Simulation summary

Calculations on Sb4SSeTe4 [Cm] with mTASK yield a calculated band gap of 0.8 eV.
Calculations on Cu2Si [Immm] with DFT (PBEsol) yield a ρ(300 K) of 9 μΩ·cm.